Computed values

We ran mBEEF on a neutral Ag vacancy in BaMg6Ag2 (P4/mmm) (36-atom cell, from the pure elements) (remark: doubtful: it includes the strain energy of another functional's geometry) and found that its defect formation energy is 1.05 eV.
When a Cd-on-Al substitution (Cd_Al) (site 4 of 7) in Ti₄ZnAl₁₁ (P4mm, tetragonal) (4.55% Cd-doped) is calculated with vdW-DF, the density of states within about 0.4 eV of the Fermi level is 0.405 states/eV per atom.